Simulation summary

| crystal | symmetry | case | theory | remark | result |
|---|---|---|---|---|---|
| Rb4Co2O5 | C2/c, no. 15 | - | r2SCAN | - | net magnetization 0.0 μB per atom |
| Zn2HfSiO6 | R3 | - | PBE0@PBE | - | theoretical lowest direct band-gap energy E_dir 6.161 eV |
| Fe2Pt3Ni3 | P4mm, no. 99 | +2% biaxial strain in (001), no Poisson relaxation | PBE | - | net magnetization 1.2 μB per atom |
| RuCo3Si4 | R3, no. 146 | - | PBEsol | - | net magnetization 0.1 μB per atom |
| ordered In0.875Al0.125As | P-42m, no. 111 | - | SCAN | doubtful: it includes the strain energy of another functional's geometry | formation energy per atom -0.4 eV/atom |
| CdSnS2 | R3m, no. 160 | - | HSE06@PBE | - | theoretical VBM–CBM gap 1.3 eV |
| NaH2PO3Te | Cm | - | r2SCAN | - | conduction-band effective mass 0.66 m₀ |
| ordered SnS0.5Se0.5 | P4/mmm, no. 123 | in the unit cell of Cd2SSe | SevenNet-l3i5 (machine-learned potential) | - | bulk elastic modulus 95 GPa |
| GeSi5C6 | P3m1, no. 156 | -4.5% biaxial strain in (0001), no Poisson relaxation | GFN1-xTB (tight binding) | - | strain energy Es 81.13 meV atom⁻¹; mean in-plane stress σ∥ (positive = tensile) -27.69 GPa |
| Nb3Cr3C4 | P4mm, no. 99 | at p = 2.5 GPa | PBEsol | doubtful | density of electronic states g(E) within roughly 0.2 eV on either side of the Fermi level 0.627 states/eV per atom; spin polarization ratio near the Fermi energy 21.83 %; max. atomic spin moment ms 1.356 μ_B |
| orthorhombic SiSe2 | Ibam, no. 72 | - | LDA | - | conduction-band effective mass 0.54 m₀ |
| TaPt3 | Pm-3m | - | LDA | - | formation energy per atom -0.6 eV/atom |
| GeSi3C3Sn | P3m1, no. 156 | - | PBE+D3 | - | theoretical VBM–CBM gap 0.0 eV |
| GaSi2VO8 | I-4m2 | - | RPBE | - | conduction-band effective mass 2.69 m₀ |
| ordered Hf0.75Zr0.25S2 | I-42m, no. 121 | - | LDA | - | theoretical lowest direct band-gap energy E_dir 1.042 eV |
| Ga2B3N3As2 | Cm, no. 8 | at p = 6 GPa | MACE-MPA-0 (machine-learned potential) | - | cell volume per atom 11 Å^3/atom |
| PdZnPb8 | C222, no. 21 | under biaxial strain of +2.4% in the (010) plane | PBEsol | - | theoretical VBM–CBM gap 0.0 eV |
| Ga2Al3P3As2 | Cm | - | SevenNet-0 (machine-learned potential) | without LO-TO splitting | highest-frequency Γ mode without LO–TO splitting 395 cm^-1 |
| MgY4ScIr2 | R-3m | - | PBE | - | formation energy per atom -0.4 eV/atom |
| PdAuSn8 | C222, no. 21 | under biaxial strain of -2.25% in the (001) plane | rev-vdW-DF2 | - | density of electronic states g(E) within roughly 0.2 eV on either side of the Fermi level 0.379 states/eV per atom |
| Pt2ZnCoO4 | P2/m, no. 10 | under biaxial strain of -2% in the (100) plane | PET-MAD-S 1.6 (machine-learned potential) | - | cell volume per atom 10 Å^3/atom |
| SnSb2S2Te2 | - | two-dimensional (2D) nanosheet, strained +1% along both in-plane axes | rSCAN | doubtful | electron affinity 5.0 eV |
| KTlCl2 | P-3m1, no. 164 | - | PBEsol | - | bulk elastic modulus 20 GPa |
| AsTaO4 | Cmcm | - | HSE06 | - | theoretical lowest direct band-gap energy E_dir 2.908 eV |
| ZnPbSSe | R3m, no. 160 | - | PET-OMAD-S (machine-learned potential) | - | Voigt–Reuss–Hill shear modulus 19.73 GPa; Young's modulus (Voigt–Reuss–Hill average) 53.85 GPa; elastic stiffness coefficient c11 86.16 GPa; elastic stiffness coefficient c12 58.10 GPa; elastic stiffness coefficient c13 52.22 GPa; elastic stiffness coefficient c33 100.0 GPa |
| ZrTi3Si3Ge | Pm, no. 6 | +2.4% biaxial strain in (001), no Poisson relaxation | MACE-MPA-0 (machine-learned potential) | - | strain energy Es 18.51 meV atom⁻¹; mean in-plane stress σ∥ (positive = tensile) 7.368 GPa |
| TaSi2 | P6222 | on the lattice of TaGe2 | PET-OMat-S (machine-learned potential) | - | min. optical phonon freq. at Γ (imag. as negative) 92.27 cm^-1 |
| Y3Sc2InN6 | Cm, no. 8 | - | PET-OMat-S (machine-learned potential) | without LO-TO splitting | highest-frequency Γ mode without LO–TO splitting 587 cm^-1 |
| Pb2ZnSSe2 | I-4m2, no. 119 | in the unit cell of Cd2ZnSSe2 | PBE | - | average nearest-neighbor distance 2.502 Å; average nearest-neighbor distance at the 4-coordinate Pb site 2.709 Å |
| GaSb3SeTe5 | - | two-dimensional (2D) nanosheet | PBE | doubtful | IP 4.8 eV |
| marcasite-type RuP2 | Pnnm | - | PBEsol | without LO-TO splitting | highest-frequency Γ mode without LO–TO splitting 509 cm^-1 |
| HfZr2SnS8 | C2/m, no. 12 | under biaxial strain of -1.5% in the (001) plane | PBE | - | strain energy Es 4.026 meV atom⁻¹; mean in-plane stress σ∥ (positive = tensile) -1.607 GPa |